Calculated properties

PBE0-D3(BJ)/SMD//B3LYP-D4 run on rupture of the silicon–oxygen bond of the low-k organosilicate model compound Si(CH₃)₃-OH by the F⁻ anion in an aqueous medium, plus 3 explicit H2O, etchant conc. 1 M, proceeding associatively (remark: this method missed its lab check) finished: reactant-complex free energy at 25 °C, referenced to the free reactants = 25.0 kJ mol⁻¹, ΔG_TS1 relative to the sum of the isolated reactants (Si–F bond making, T = 25 °C) = 91.8 kJ mol⁻¹, Gibbs free energy of the intermediate (adduct) relative to the separated reactants at 25 °C = 76.3 kJ mol⁻¹, relative free energy of TS2 at 25 °C (Si-O cleavage, separated reactants taken as zero) = 98.6 kJ mol⁻¹, Gibbs free energy of the product complex relative to the separated reactants at 25 °C = 70.8 kJ mol⁻¹
ωB97M-V/C-PCM//B3LYP-D4 run on aqueous cleavage of the Si-O bond of Si(OH)3-OH by OH⁻, plus 3 explicit H2O, etchant conc. 1 M, proceeding associatively (remark: this method missed its lab check) finished: reactant-complex free energy at 25 °C, referenced to the free reactants = -12.2 kJ mol⁻¹, ΔG_TS1 relative to the sum of the isolated reactants (Si–O bond making, T = 25 °C) = 36.1 kJ mol⁻¹, Gibbs free energy of the intermediate (adduct) relative to the separated reactants at 25 °C = 10.8 kJ mol⁻¹, relative free energy of TS2 at 25 °C (Si-O cleavage, separated reactants taken as zero) = 33.7 kJ mol⁻¹, Gibbs free energy of the product complex relative to the separated reactants at 25 °C = -15.5 kJ mol⁻¹
PBE0-D3(BJ)/SMD//B3LYP-D4 run on acid hydrolysis of the Si–N bond in the silicon nitride cluster model Si(OH)₃-NH₂ by H₃O⁺ in aqueous solution, 1 further explicit water, etchant at 1 mol/L, associative path (remark: this method missed its lab check; with so few waters the separated reactants lie too high, so the etchant seems too reactive) finished: reactant-complex free energy at 25 °C, referenced to the free reactants = -31.9 kJ mol⁻¹, ΔG_TS1 relative to the sum of the isolated reactants (Si–O bond making, T = 25 °C) = -18.1 kJ mol⁻¹, Gibbs free energy of the intermediate (adduct) relative to the separated reactants at 25 °C = -27.5 kJ mol⁻¹, ΔG(TS2, Si–N cleavage + H transfer) vs. separated reactants at 25 °C = 9.3 kJ mol⁻¹, Gibbs free energy of the product complex relative to the separated reactants at 25 °C = -91.6 kJ mol⁻¹
LC-ωPBE-D3(BJ)/SMD//B3LYP-D4 run on Ge(GeH₃)(OH)₂-GeH₃ + H₃PO₄ reaction in water (Ge-Ge cleavage, Ge cluster model), plus 3 explicit H2O, etchant conc. 1 M, proceeding associatively (remark: this method missed its lab check) finished: reactant-complex free energy at 25 °C, referenced to the free reactants = 7.3 kJ mol⁻¹, free energy of TS1 (Ge–O formation with H transfer) relative to the isolated reactants at 25 °C = 127.7 kJ mol⁻¹, Gibbs energy change from the separated reactants to the first intermediate (adduct) at 25 °C = 105.7 kJ mol⁻¹, Gibbs free energy of TS2 (Ge–Ge bond cleavage) relative to the separated reactants at 25 °C = 156.0 kJ mol⁻¹, G(INT2) − G(separated reactants) at 25 °C (bond broken, new group on the center) = 134.1 kJ mol⁻¹, Gibbs free energy of the product complex relative to the separated reactants at 25 °C = -3.0 kJ mol⁻¹
PBE0-D3(BJ)/SMD//B3LYP-D4 run on aqueous cleavage of the P-O bond of [PH(O)2-OCH2CH3]⁻ by OH⁻, plus 3 explicit H2O, etchant conc. 1 M, proceeding associatively (remark: this method missed its lab check; continuum solvation is poor at so high a charge) finished: reactant-complex free energy at 25 °C, referenced to the free reactants = 27.2 kJ mol⁻¹, Gibbs free energy of the intermediate (adduct) relative to the separated reactants at 25 °C = 121.4 kJ mol⁻¹, Gibbs free energy of the product complex relative to the separated reactants at 25 °C = -21.7 kJ mol⁻¹
r²SCAN-D4/SMD//B3LYP-D4 run on aqueous-phase Si–H bond breaking induced by F⁻ in the SiH(SiH₃)₂–H cluster representing Si, 1 further explicit water, etchant at 1 mol/L, associative path (remark: this method missed its lab check; with so few waters the separated reactants lie too high, so the etchant seems too reactive) finished: reactant-complex free energy at 25 °C, referenced to the free reactants = 17.0 kJ mol⁻¹, ΔG_TS1 relative to the sum of the isolated reactants (Si–F bond making, T = 25 °C) = 24.7 kJ mol⁻¹, Gibbs free energy of the intermediate (adduct) relative to the separated reactants at 25 °C = 9.4 kJ mol⁻¹, Gibbs free energy of TS2 (Si–H bond cleavage with H transfer) relative to the separated reactants at 25 °C = 66.1 kJ mol⁻¹, Gibbs free energy of the product complex relative to the separated reactants at 25 °C = -36.4 kJ mol⁻¹
LC-ωPBE-D3(BJ)/SMD//B3LYP-D4 run on aqueous Si-Ge scission with HF as the etching species (SiH₂F-GeH₃ cluster for SiGe), plus 3 explicit H2O, etchant conc. 1 M, proceeding associatively (remark: this method missed its lab check) finished: reactant-complex free energy at 25 °C, referenced to the free reactants = 26.0 kJ mol⁻¹, free energy of TS1 (Si–F formation with H transfer) relative to the isolated reactants at 25 °C = 31.6 kJ mol⁻¹, Gibbs energy change from the separated reactants to the first intermediate (adduct) at 25 °C = 25.6 kJ mol⁻¹, relative free energy of TS2 at 25 °C (Si-Ge cleavage, separated reactants taken as zero) = 86.6 kJ mol⁻¹, G(INT2) − G(separated reactants) at 25 °C (bond broken, new group on the center) = 70.4 kJ mol⁻¹, Gibbs free energy of TS3 (2 H transfers) relative to the separated reactants at 25 °C = 77.1 kJ mol⁻¹
PBE0-D3(BJ)/SMD//B3LYP-D4 run on hydrolytic cleavage of the silicon–oxygen bond of the SiO₂ model compound Si(OH)F₂-OSiH₃ facilitated by aqueous H₂SO₄, associative mechanism, 3 additional explicit waters, preformed etchant complex at 1 mol/L (remark: this method missed its lab check) finished: reactant-complex free energy at 25 °C, referenced to the free reactants = 12.6 kJ mol⁻¹, ΔG_TS1 relative to the sum of the isolated reactants (Si–O bond making, T = 25 °C) = 56.3 kJ mol⁻¹, Gibbs energy change from the separated reactants to the first intermediate (adduct) at 25 °C = 33.2 kJ mol⁻¹, ΔG(separated reactants → TS2) at 25 °C with 2 H transfers in TS2 = 47.3 kJ mol⁻¹, G_rel of intermediate 2 (adduct, 25 °C, reference: reactants at infinite separation) = 44.2 kJ mol⁻¹, Gibbs free energy of TS3 (Si-O bond cleavage) relative to the separated reactants at 25 °C = 47.6 kJ mol⁻¹